DFT results

Q: What does r²SCAN+U give for Cu3NiO(PO4)2 (space group P21/c)?
A: The formation energy from the elements is -1.70 eV per atom.